Formula & Space group & Case & Functional & Remark & Ionization energy [eV] \\
\hline
Cu$_{2}$SiSe$_{3}$ & Cmc2$_{1}$, No. 36 & (100) surface plane, t$_{film}$ = 11.5 Å & HSE06 & - & 5.5 \\
MgSn$_{4}$ZnO$_{6}$ & - & neutral Va$_\text{Sn}$ (site 1 of 4) in a sheet, 36-atom supercell & r2SCAN & doubtful & 5.3 \\